First-principles data

Q: What does r²SCAN+rVV10 give for La₄PTe₂S [No. 10]?
A: The elastic constant (C11) is 117 GPa, the elastic constant (C12) is 35.3 GPa, the elastic constant (C13) is 53.4 GPa, the elastic constant (C22) is 118 GPa, the elastic constant (C23) is 53.9 GPa and the elastic constant (C33) is 105 GPa.

Task: estimate the r2SCAN result for the Mg-Nb-Ru compound MgNb₂Ru₃ [No. 123].
Answer: elastic constant (C11) 351 GPa, elastic constant (C12) 139 GPa, elastic constant (C13) 91.1 GPa, elastic constant (C33) 285 GPa, elastic constant (C44) 82.3 GPa and elastic constant (C66) 106 GPa

Task: estimate the r²SCAN+rVV10 result for Ag₂TeSeS₂ [No. 9].
Answer: elastic constant (C11) 49.7 GPa, elastic constant (C12) 31.0 GPa, elastic constant (C13) 16.1 GPa, elastic constant (C22) 63.5 GPa, elastic constant (C23) 27.5 GPa and elastic constant (C33) 39.0 GPa

Q: What does r2SCAN give for the strontium palladium tin oxide Sr₂PdSn₂O₈ [No. 12]?
A: The elastic constant (C11) is 158 GPa, the elastic constant (C12) is 67.8 GPa, the elastic constant (C13) is 76.9 GPa, the elastic constant (C22) is 218 GPa, the elastic constant (C23) is 98.7 GPa and the elastic constant (C33) is 176 GPa.

Q: What does r2SCAN give for NdPdGa [Pnma]?
A: The elastic constant (C44) is 35.9 GPa, the elastic constant (C55) is 13.7 GPa and the elastic constant (C66) is 18.0 GPa.

Q: What does r2SCAN give for the La-Co-Rh compound La₆CoRh [No. 148]?
A: The elastic constant (C15) is 3.1 GPa.

Q: What does r2SCAN give for the Fe-Pt compound FePt₄ [No. 87]?
A: The elastic constant (C16) is -20.7 GPa.

Task: estimate the r2SCAN result for Cs₃HSe₂O₈ [No. 15].
Answer: elastic constant (C46) 4.9 GPa

Q: What does r2SCAN give for the Sr-Mg-In compound Sr₃Mg₂In [No. 164]?
A: The elastic constant (C11) is 50.8 GPa, the elastic constant (C12) is 14.1 GPa, the elastic constant (C13) is 7.1 GPa, the elastic constant (C33) is 58.1 GPa, the elastic constant (C44) is 13.1 GPa and the elastic constant (C14) is -9.2 GPa.

Q: What does r²SCAN+U give for the vanadium tungsten oxide V₅W₃O₂₀ [No. 2]?
A: The elastic constant (C11) is 289 GPa, the elastic constant (C12) is 68.6 GPa, the elastic constant (C13) is 107 GPa, the elastic constant (C22) is 121 GPa, the elastic constant (C23) is 89.8 GPa and the elastic constant (C33) is 220 GPa.

Q: What does r2SCAN give for the scandium osmium chloride Sc₄OsCl₄ [No. 15]?
A: The elastic constant (C44) is 26.2 GPa, the elastic constant (C55) is 30.0 GPa, the elastic constant (C66) is 43.8 GPa, the elastic constant (C15) is -6.1 GPa, the elastic constant (C25) is 2.1 GPa and the elastic constant (C35) is -2.7 GPa.

Q: What does r²SCAN+rVV10 give for C₆H₂₁BN₃P [No. 9]?
A: The elastic constant (C11) is 24.4 GPa, the elastic constant (C12) is 7.9 GPa, the elastic constant (C13) is 1.9 GPa, the elastic constant (C22) is 15.1 GPa, the elastic constant (C23) is 6.5 GPa and the elastic constant (C33) is 19.9 GPa.